When an O vacancy near the interface of SiO2 on 4H-SiC, polar (0001)/(000-1) faces (2.6 Å into the amorphous SiO2 from interface 1, the Si face (0001) of 4H-SiC against SiO2) is calculated with TASK (remark: one site in one model; a metastable level in HSE06; the carrier is trapped on other atoms nearby; the same calculation in HSE06 missed its lab check), the (+2/+1) charge transition level above the VBM of 4H-SiC is 0.70 eV.